Task: estimate the SG4 result for Na2RbCsS2 (P4mm, No. 99) (remark: without LO-TO splitting).
Answer: top optical phonon 219 cm⁻¹

Task: estimate the MACE-MPA-0 (machine-learned potential) result for CuPd2Fe (P4/mmm, No. 123) (uniaxial [001] strain of +1.5%, laterally clamped) (remark: without LO-TO splitting).
Answer: top optical phonon 214 cm⁻¹

Q: What does SevenNet-l3i5 (machine-learned potential) give for CsEuS2 (P63/mmc) (remark: without LO-TO splitting)?
A: The top optical phonon is 212 cm⁻¹.

Task: estimate the rVV10 result for F (I4/m, No. 87) (remark: without LO-TO splitting).
Answer: top optical phonon 927 cm⁻¹

Q: What does hybrid DFT (HSE06) give for MgNa2GeSe4 (I-4, No. 82) (at 1 GPa) (remark: without LO-TO splitting)?
A: The top optical phonon is 316 cm⁻¹.

Q: What does DFT-PBEsol give for Mg2LiGaS4 (I-42m) (remark: without LO-TO splitting)?
A: The top optical phonon is 353 cm⁻¹.

Q: What does PET-OMAD-S (machine-learned potential) give for In2Si (C2/m, No. 12) (remark: without LO-TO splitting)?
A: The top optical phonon is 331 cm⁻¹.

Task: estimate the DFT-PBEsol result for TlAgSe (Pnma, No. 62) (remark: without LO-TO splitting).
Answer: top optical phonon 161 cm⁻¹

Q: What does PET-OMAD-S (machine-learned potential) give for MoTa2Si2 (P4/mbm, No. 127) (remark: without LO-TO splitting)?
A: The top optical phonon is 479 cm⁻¹.

Q: What does DFT-PBEsol give for ZnSr4 (Pm-3m, No. 221) (remark: without LO-TO splitting)?
A: The top optical phonon is 156 cm⁻¹.

Task: estimate the DFT (r2SCAN) result for InGaSSe (R3m, No. 160) (remark: without LO-TO splitting).
Answer: top optical phonon 232 cm⁻¹

Q: What does DFT-PBEsol give for Al2GaPAs2 (I-4m2, No. 119) (remark: without LO-TO splitting)?
A: The top optical phonon is 413 cm⁻¹.